Within r2SCAN meta-GGA, CdSbO2F (P21/m) (remark: doubtful: it includes the strain energy of another functional's geometry) is found to have an enthalpy of formation of -1.75 eV/atom.

Within MACE-MPA-0 (machine-learned potential), LaNiAl4Ge2 (R-3m) is found to have an enthalpy of formation of -0.49 eV/atom.